Calculated properties

With r2SCAN, we obtain for a Zn atom (bonded to 3 O; to 4 O without the defect; 2.95 Å from the defect) at an O vacancy holding two H (charge 0; as two H on metals; the missing O was bonded to 1 In and 3 Zn; nearest metals Zn at 1.9 Å, In at 2.0 Å, Zn at 2.1 Å, Zn at 2.9 Å and Zn at 3.1 Å) in low-density non-crystalline InGaZnO$_{4}$ (mass density 4.75 g/cm³) (remark: not checked against measurements; a learned potential made the glass; with the core hole its sign may differ) a Zn 1s binding energy shift without final-state effects, relative to the Zn average in the defect-free film of 0.97 eV and an initial-state ΔBE(Zn 1s) vs. the same atom without the defect of 0.34 eV.
With r2SCAN, we obtain for a Zn atom (bonded to 4 O; 3.13 Å from the defect) at interstitial H (charge -1; as a hydroxyl; nearest metals Ga at 2.4 Å, In at 2.6 Å, Ga at 2.6 Å, In at 3.0 Å and Zn at 3.1 Å) in amorphous oxide with a metal composition of In:Ga:Zn = 2:3:1 (remark: not checked against measurements; a learned potential made the glass; metals trap two of the electrons, and in HSE06 such forms are almost never as stable as charge +1; without the cell's charged background, about 0.2 eV higher per unit of positive charge; with the core hole its sign may differ) a Zn 1s binding energy shift without final-state effects, relative to the Zn average in the defect-free film of -0.29 eV and an initial-state ΔBE(Zn 1s) vs. the same atom without the defect of -0.13 eV.
With r2SCAN, we obtain for a Zn atom (neighbours O at 1.85, 1.96, 1.98 and 2.33 Å; nearest metal In at 2.70 Å; 2.7 Å from the defect) at an O vacancy (charge +2; the missing O was bonded to 3 In and 1 Zn; nearest metals In at 2.4 Å, In at 2.5 Å, Zn at 2.7 Å, In at 2.9 Å and Zn at 3.1 Å) in amorphous oxide with a metal composition of In:Ga:Zn = 5:1:6 (remark: not checked against measurements; a learned potential made the glass; without the cell's charged background, about 0.2 eV higher per unit of positive charge; with the core hole its sign may differ) a Zn 1s binding energy shift without final-state effects, relative to the Zn average in the defect-free film of 0.72 eV and an initial-state ΔBE(Zn 1s) vs. the same atom without the defect of 0.71 eV.
Calculations on a Zn atom (bonded to 3 O; 2.84 Å from the defect) at interstitial H (charge +1; as a hydroxyl; nearest metals In at 2.6 Å, In at 2.7 Å, In at 2.7 Å, Zn at 2.8 Å and Ga at 3.2 Å) in amorphous In-Ga-Zn oxide (In:Ga:Zn = 2:1:1) with r2SCAN (remark: not checked against measurements; a learned potential made the glass; without the cell's charged background, about 0.2 eV higher per unit of positive charge; with the core hole its sign may differ) yield a Zn 1s binding energy shift without final-state effects, relative to the Zn average in the defect-free film of 0.65 eV and an initial-state ΔBE(Zn 1s) vs. the same atom without the defect of 0.22 eV.